DFT results

formula & case & functional & remark & result \\
\hline
bare (110) surface of RuO2 & ordered monolayer of the amine C12H27N (R-NH2 → RNH2*, R = dodecyl) & r2SCAN+rVV10 on rev-vdW-DF2 geometries & not checked against measurements; r2SCAN+rVV10's magnetism here may be an artefact; a small difference, which magnifies errors; at one density or more, not every molecule is bonded to the surface; at one density or more, without spin, though the layer may be magnetic & reaction energy per added molecule (on going from 3.40 to 5.10 per nm², negative if favourable) -1.0 eV \\
pristine Nb(110) & ordered monolayer of the amine C12H27N (R-NH2 → RNH2*, R = dodecyl) & rev-vdW-DF2 & not checked against measurements; a small difference, which magnifies errors & reaction energy per added molecule (on going from 3.72 to 4.34 per nm², negative if favourable) -1.5 eV; reaction energy per added molecule (on going from 4.34 to 5.21 per nm², negative if favourable) -1.6 eV \\
bare rutile TiO2(110) & ordered monolayer of the phosphonic acid C18H39O3P (R-PO(OH)2 → RPO3H* + H*, R = octadecyl, H* on a surface anion) & r2SCAN+rVV10 on rev-vdW-DF2 geometries & not checked against measurements; sensitive to the slab's thickness; a small difference, which magnifies errors; at one density or more, not every molecule is bonded to the surface; at one density or more, protons moved, so the layer isn't quite the equation's product & reaction energy per added molecule (on going from 3.49 to 5.23 per nm², negative if favourable) -2.3 eV \\
pristine Al(111) & ordered monolayer of the amine C10H6F17N (R-NH2 → RNH2*, R = 1H,1H,2H,2H-perfluorodecyl) & rev-vdW-DF2 & not checked against measurements; a thicker slab binds a little more weakly; a small difference, which magnifies errors & reaction energy per added molecule (on going from 2.42 to 2.90 per nm², negative if favourable) -0.8 eV; reaction energy per added molecule (on going from 2.90 to 3.63 per nm², negative if favourable) -1.6 eV \\